First-principles data

| formula | symmetry | method | remark | highest phonon wavenumber at q = 0 (without LO–TO splitting) [cm-1] |
|---|---|---|---|---|
| MoSi2-type Ti2Zn | I4/mmm | HSE06 | without LO-TO splitting | 304 |
| intermetallic Au4In7Sn | No. 215 | PBEsol | without LO-TO splitting | 149 |
| YScO2S | P4mm | SevenNet-l3i5+D3(BJ) (machine-learned potential) | without LO-TO splitting | 565 |
| K2HgPbO4 | P2/m | SevenNet-l3i5 (machine-learned potential) | without LO-TO splitting | 430 |